{"compound": "ZrKCl₁₄", "space_group": "P1", "method": "HSE06 hybrid DFT", "computed Eg (direct) [eV]": 1.61}
{"compound": "SnLa₄CSb", "space_group": "Cmcm", "method": "r2SCAN meta-GGA", "total DOS at the Fermi energy calculated with SOC [per eV per atom]": 0.51}
{"compound": "AlCa₂GeAs", "space_group": "P2₁/m", "method": "r2SCAN meta-GGA", "Ge quadrupolar coupling magnitude [MHz]": 14.1, "highest NQR transition frequency for Ge [MHz]": 2.29, "electric field gradient (EFG) Vzz at arsenic nuclei [×10²¹ V/m²]": 12.2, "ηQ(As)": 0.73, "As quadrupolar coupling magnitude [MHz]": 91.8, "highest NQR transition frequency for As [MHz]": 49.8}
{"compound": "Ni₂Sc₃Ge₄", "space_group": "C2/m", "method": "r2SCAN meta-GGA", "mean imaginary part of the interband dielectric function from 800 to 2500 nm": 28}
{"compound": "SnMnGeO₆", "space_group": "P4₂nm", "method": "r2SCAN+U", "Js [T]": 0.38}
{"compound": "FrZnF4", "space_group": "I4/mcm", "method": "r2SCAN meta-GGA", "mean Bader effective charge QB of Fr [e]": 0.96, "mean Bader effective charge QB of Zn [e]": 1.74, "mean Bader effective charge QB of F [e]": -0.67}
{"compound": "AuTi3N2", "space_group": "P63/mmc", "method": "r2SCAN meta-GGA", "E_form [eV/atom]": -1.45}
{"compound": "FeBiY₂O₇", "space_group": "Imma", "method": "r2SCAN+U", "E(VB) − E(VB−1) in the spin channel of the valence-band maximum [eV]": 0.48}
{"compound": "TiCr2B4", "space_group": "Immm", "method": "r2SCAN meta-GGA", "reflectance (λ = 450 nm) [%]": 46, "reflectance (λ = 550 nm) [%]": 50, "reflectance (λ = 633 nm) [%]": 55, "reflectance (λ = 650 nm) [%]": 56}
{"compound": "Y₁₀Ge₃Te₃", "space_group": "P6̄2m", "method": "r2SCAN meta-GGA", "total magnetic moment per atom [μB per atom]": 0.19}
{"compound": "Cu₇BaK₃S₆", "space_group": "C2/m", "method": "r2SCAN meta-GGA", "first-neighbor distance r(Cu–S) [Å]": 2.16, "first-neighbor distance r(K–S) [Å]": 3.09, "first-neighbor distance r(Ba–S) [Å]": 3.20}
{"compound": "Cu₂Yb", "space_group": "P6₃/mmc", "method": "r2SCAN meta-GGA", "DOS(EF) [per eV per atom]": 0.63}
{"compound": "FeLi₃O₄", "space_group": "P2/c", "method": "r2SCAN+U", "highest spin moment in any atom-centred sphere [μB]": 2.56}
{"compound": "MnTcBr6", "space_group": "P-31m", "method": "r2SCAN+U+rVV10", "atomic volume [Å³ per atom]": 29.2}
{"compound": "Rb2KHTe", "space_group": "P4/mmm", "method": "r2SCAN+rVV10 shifted to the HSE06 gap", "lowest photon energy with direct absorption coefficient α_dir ≥ 1 μm⁻¹ [eV]": 3.69, "computed absorption onset energy minus bandgap [eV]": 0.43, "lowest photon energy with direct absorption coefficient α_dir ≥ 10 μm⁻¹ [eV]": 3.90, "direct contribution to the absorption coefficient at 589 nm [per μm]": 0.00, "theoretical maximum power conversion efficiency of a 0.5 μm thick solar cell from direct absorption [%]": 0.5}
{"compound": "Sc4Rh5Zn", "space_group": "P4/mmm", "method": "r2SCAN meta-GGA", "real part of the dielectric function at 633 nm": -4.9, "imaginary part of the relative permittivity at 633 nm": 12}